DFT results

Task: estimate the r2SCAN result for a substitutional C impurity at the O site (site 1 of 3) in orthorhombic Ta2O5 in Cmmm (1 out of 20).
Answer: cell spin magnetic moment 2 Bohr magnetons

Q: What does r²SCANh give for neutral I on the Ge site in tetragonal Cs2GeI4 in I4/mmm (supercell of 35 atoms) (remark: doubtful)?
A: The cell spin magnetic moment is 3 Bohr magnetons.

Task: estimate the r2SCAN result for Te substituting for Br (4-fold site) in Na2FeBr4 in Cmmm (1 in 16).
Answer: cell spin magnetic moment 17 Bohr magnetons and largest local magnetic moment (spin contribution) 3.722 Bohr magnetons

Q: What does TM give for a neutral Sr interstitial in trigonal SrRhCoO6 in P312 (supercell of 27 atoms)?
A: The cell spin magnetic moment is 3.849 Bohr magnetons and the largest local magnetic moment (spin contribution) is 0.657 Bohr magnetons.

Task: estimate the PBEsol result for a substitutional Ge impurity at the B site in trigonal Ba2BO3Br in P-3m1 (1 out of 6).
Answer: cell spin magnetic moment 1 Bohr magnetons and largest local magnetic moment (spin contribution) 0.088 Bohr magnetons

Q: What does WC give for a substitutional Te impurity at the Br site in a sheet of LuOBr (x_Te = 12.5%) (remark: doubtful: the moment doesn't fit the electron count, so bands are partly filled on this k-mesh)?
A: The cell spin magnetic moment is 0.778 Bohr magnetons and the largest local magnetic moment (spin contribution) is 0.255 Bohr magnetons.

Task: estimate the PBEsol result for a neutral O interstitial in tetragonal PrBi2O4Br in P4/mmm (supercell of 32 atoms) (remark: doubtful).
Answer: cell spin magnetic moment 6.349 Bohr magnetons

Q: What does PBEsol+SOC give for a substitutional Ru impurity at the Ge site in tetragonal GeS2 in P42/nmc (1 out of 8) (remark: doubtful: the moment doesn't fit the electron count, so bands are partly filled on this k-mesh)?
A: The cell spin magnetic moment is 0.891 Bohr magnetons, the largest local magnetic moment (spin contribution) is 0.392 Bohr magnetons and the magnitude of the largest atomic orbital magnetic moment is 0.003 Bohr magnetons.

Task: estimate the r2SCAN result for a substitutional Ga impurity at the Ge site in alpha-cristobalite GeO2 in P41212 (1 out of 8).
Answer: cell spin magnetic moment 1 Bohr magnetons and largest local magnetic moment (spin contribution) 0.185 Bohr magnetons

Task: estimate the r²SCAN+D3(BJ) result for a substitutional Te impurity at the Br site in triclinic PtCl2Br2 in P-1 (1 out of 14).
Answer: cell spin magnetic moment 0.999 Bohr magnetons and largest local magnetic moment (spin contribution) 0.504 Bohr magnetons

Task: estimate the HSE06 result for Bi substituting for Te (site 4 of 6) in CdHgTe2 in P3m1 (1 in 24) (remark: doubtful).
Answer: cell spin magnetic moment 0.000 Bohr magnetons and largest local magnetic moment (spin contribution) 0.000 Bohr magnetons

Q: What does LDA give for a substitutional vanadium impurity at the S site in 2H-GaS (1 out of 16) (remark: doubtful: the moment doesn't fit the electron count, so bands are partly filled on this k-mesh)?
A: The cell spin magnetic moment is 3.875 Bohr magnetons and the largest local magnetic moment (spin contribution) is 2.652 Bohr magnetons.